DFT results

At the LAK with a full core hole on r2SCAN geometries level, an O atom (neighbours Ga at 1.83 Å (which has 5 O), Ga at 1.89 Å (5 O), In at 2.13 Å (5 O)) in melt-quenched amorphous InGaZnO4 (quench rate 270 K/ps) (defect-free, quenched sample 5, rearranged to a lower form, 1 eV broadening, energy scale calibrated to ZnO's measured peak) (remark: not checked against measurements; a learned potential made the glass) shows an oxygen K-edge photoabsorption cross section at peak 1 of 2 of 1.02 Mb and an O K-edge XAS intensity at the top of peak 2 of 2 (as a cross section) of 0.73 Mb.
According to harmonic transition-state theory on optB88-vdW//rev-vdW-DF2, the reaction MoH2(EtCp)2* → MoH2(cyclo[C(CH2CH2)CHCHCHCH])(EtCp)* + H* on Mo(110) precovered with 9.1 NH per nm² (1.75 nm² cell) (remark: the same calculation in rev-vdW-DF2 missed its lab check on clean surfaces' barriers; the layer rearranges into a higher form than its reference, and a lower one may exist; an adsorbate's ring lies on the surface, and has nearly left its metal; the layer has a lower arrangement that the search missed; the program warned about an electronic state; may be too fast, as any rise to the separated fragments isn't counted) has a log10 k_fwd (s⁻¹) at 200 °C of -0.3, a log10 k_fwd (s⁻¹) at 300 °C of 1.8 and a log10 k_fwd (s⁻¹) at 400 °C of 3.3.